Formula  Symmetry  Theory  Volume [Å³/atom]
Co3 Fe2 Ir2 Pt1  No. 47  PBEsol  12